Q: What does optB88-vdW//rev-vdW-DF2 give for the reaction TiCpCl3* → TiCpCl2* + Cl* on Si-terminated C54-TiSi2(111) (remark: this method puts whole depositions too far uphill)?
A: The reaction energy for separately adsorbed reactants and products is -0.19 eV.